compound & symmetry & case & method & remark & result \\
\hline
Ag2CuSnTe4 & Aem2 & - & PET-OMat-S (machine-learned potential) & - & atomic volume 32 Å³ per atom \\
tetragonal ordered Zr$_{4}$FeIn$_{0.5}$Ga$_{2.5}$ & I4/mmm & - & PET-OMat-S (machine-learned potential) & doubtful: it relaxed to a cell whose proportions differ from the given one's by over 8% & atomic volume 19 Å³ per atom \\
hexagonal CsS$_{2}$Y & P6$_{3}$/mmc & - & HSE06 & - & heat of formation -2.1 eV/atom \\
tetragonal sodium monoxide & I4$_{1}$/amd & - & r2SCAN & - & theoretical energy gap 0.5 eV \\
triclinic AlIn$_{2}$Se$_{3}$ & P1 & - & GW (G0W0 from r2SCAN) & - & theoretical E$_{g}$^dir 2.133 eV \\
orthorhombic ordered PbS$_{0.25}$Se$_{0.5}$Te$_{0.25}$ & Cccm & - & MN12-SX & - & theoretical energy gap 0.9 eV \\
MoCo3Si4 & R3 & +1.5% biaxial strain in the (10-10) plane & PBEsol & - & atomic volume 12 Å³ per atom \\
tetragonal FeW$_{4}$ & I4/m & - & PBEsol & - & magnetization M 0.4 Bohr magnetons per atom \\
Sc3As2Te & P-3m1 & - & PBEsol & - & atomic volume 21 Å³ per atom \\
rhombohedral ordered Hg$_{0.5}$Cd$_{0.5}$S & R3m & same cell size and shape as HgZnS$_{2}$ & HSE06@PBE & - & theoretical E$_{g}$^dir 1.306 eV \\
tetragonal InMn$_{2}$Rh$_{3}$ & P4/mmm & uniaxially strained by -0.8% along [001] & PBEsol & - & average lateral strain 0.291 % \\
NiAgPd2Al2 & P3m1 & - & WC & - & DOS near E$_{F}$ (about ±0.2 eV) 0.425 states/eV per atom \\
Zr3Co4Si4 & Immm & -2.4% biaxial strain in the (001) plane, other dimensions held & r2SCAN & doubtful & energy difference ΔE with respect to the unstrained lattice 24.25 meV per atom \\
monoclinic CaCs$_{2}$Cu$_{2}$S$_{4}$ & C2/m & - & PET-OMAD-S (machine-learned potential) & - & heat of formation -1.0 eV/atom \\
Nb7Co6 & R-3m & - & r2SCAN+rVV10 & - & atomic volume 14 Å³ per atom \\
anticotunnite dimagnesium silicide & - & P = 8 GPa & r2SCAN & - & maximum first-shell bond length around silicon 2.943 Å; volumetric strain -10.16 % \\